* adsorbate-free amorphous HfO2, top Hf atom (originally bonded to 5 O) carrying 1 acac (the surface has 1 H on its O atoms), 1.19 nm² cell: r2SCAN+rVV10 (remark: one patch of a glass that a learned potential made) QTAIM charge of the Hf atom 2.74 e, total Bader charge of the ligands -0.68 e, outward displacement Δz of the hafnium atom 0.12 Å, shortest surface bond of the Hf atom 2.05 Å, no. of Hf-surface bonds left 5